DFT results

At the HSE06 on r2SCAN+rVV10 geometries level, 2H-MoSe2 (P63/mmc) with Te on 6.25% of the Se sites (2.0×10²¹ cm⁻³) (bulk layered crystal, periodic array of neutral dopants, at the undoped r2SCAN+rVV10 lattice, no spin-orbit coupling) (remark: not checked against measurements) shows an electron–dopant scattering potential (rms matrix element × cell volume) for states 1.10 Å⁻¹ apart and 0.03 eV from the band edge of 12 eV Å³.